DFT results

Crystal & Space group & Case & Functional & Remark & Substitutional energy [eV] \\
\hline
YTiNbIr2 & I-4m2 & Au substituting for Ir, 1 in 10 & PBEsol & - & 1.18 \\
SnSb2Te4 & R-3m & Co at the Sn position, 1 in 4 & rVV10 & - & 1.79 \\
NiCu2Al2 intermetallic & R-3m & Li at the Ni position, 1 in 7 & PET-OMat-S (machine-learned potential) & - & -0.33 \\
TaW3S4Se4 & Cm & As at the Se position (site 4 of 4), 1 in 8 & r²SCAN+D3(BJ)-ATM+SOC & doubtful: it includes the strain energy of another functional's geometry & 1.79 \\
SrCa3Mg intermetallic & Pm-3m & Li at the Mg position, 1 in 6 & PBEsol & - & 0.21 \\
Hg2STe & I-42d & I at the S position, 1 in 8 & MS1 & doubtful: it includes the strain energy of another functional's geometry & -0.01 \\
Ta3W intermetallic & P4/mmm & Mo at the W position, 1 in 8 & PET-OMat-S (machine-learned potential) & - & -0.14 \\
tantalum nitride Ta2N & P-31m & Br at the N position (site 1 of 2), 1 in 9 & PBEsol & - & 8.82 \\
gallium aluminum arsenide Ga2AlAs3 & R3 & In at the Al position (site 2 of 2), 1 in 4 & r²SCAN+D3(BJ)-ATM & - & 0.58 \\
SiC2N4 & Pn-3m & Cd at the Si position, 1 in 4 & PBEsol & doubtful & 6.34 \\
famatinite Cu3SbS4 & - & Te at the Sb position, 1 in 4 & HSE06 & - & 1.85 \\
niobium palladium silicide NbPdSi & Pnma & Pt at the Pd position, 1 in 8 & r²SCAN & - & -0.48 \\
copper zinc tin sulfide Cu2ZnSnS4 & I-42m & Ge at the Zn position, 1 in 4 & r²SCAN+rVV10 & - & 2.54 \\
K3ReH6 & Fm-3m & Sr substituting for K (6-fold site), 1 in 12 & BLYP & doubtful: it includes the strain energy of another functional's geometry & -0.62 \\
Ga6Te3SeS2 & Cm & Sn at the Ga position (site 4 of 6), 1 in 18 & LDA & doubtful: it includes the strain energy of another functional's geometry & 1.11 \\
Ge5Si9C2 & Pm & Sn at the Si position (site 4 of 9), 1 in 18 & PBEsol & - & 0.85 \\
K5AuP2 & P63/mmc & Cs substituting for K (next to 7 K and 4 P), 1 in 30 & PET-MAD-S 1.6 (machine-learned potential) & - & 0.10 \\
MgLa2Zn4In3 intermetallic & C222 & Cd at the In position (4-fold site), 1 in 9 & r²SCAN+SOC & - & 0.56 \\
CrB-type NiB & - & F at the B position, 1 in 12 & PBEsol & - & 0.83 \\
NbRu2Al & Fm-3m & Sn substituting for Al, 1 in 8 & HSE06 & - & 1.90 \\
magnesium cadmium telluride MgCd7Te8 & Cm & As at the Te position (site 3 of 8), 1 in 24 & r²SCAN+D4+SOC & doubtful: it includes the strain energy of another functional's geometry & 1.53 \\
orthorhombic ZnSiN2 & Pna21 & Bi at the Zn position, 1 in 8 & PBEsol & - & 5.21 \\
TaPtS2Se2 & P3m1 & Fe substituting for Ta, 1 in 4 & HSE06 & doubtful: it includes the strain energy of another functional's geometry & 2.30 \\
In4AlP4As & Imm2 & Cd substituting for In (site 3 of 4), 1 in 12 & PBEsol & - & 1.00 \\
L12 Pd3Sn & - & Y at the Sn position, 1 in 8 & MS1 & - & -1.11 \\
cobalt nickel copper silicide CoNiCuSi & F-43m & Mn at the Co position, 1 in 8 & PET-OMat-S (machine-learned potential) & - & 0.35 \\
Al8C3N4 & R-3m & Cl at the C position (4-fold site), 1 in 12 & LDA & doubtful: it includes the strain energy of another functional's geometry & 1.01 \\
SeS2 & P1 & Te substituting for Se (site 1 of 2), 1 in 12 & rVV10 & - & -0.01 \\
1T-PtSe2 & P-3m1 & Be at the Pt position, 1 in 9 & OFR2 & doubtful: it includes the strain energy of another functional's geometry & 0.64 \\
iridium germanide IrGe4 & P3121 & Lu at the Ir position, 1 in 6 & BLYP & doubtful: it includes the strain energy of another functional's geometry & 1.14 \\
zirconium nickel silicide Zr2Ni12Si7 & P-3 & Zn at the Si position (6-fold site), 1 in 14 & PBEsol & - & 1.00 \\
In3Al2PSb4 & Cm & Si at the In position (site 2 of 3), 1 in 9 & MS0 & doubtful & 1.34 \\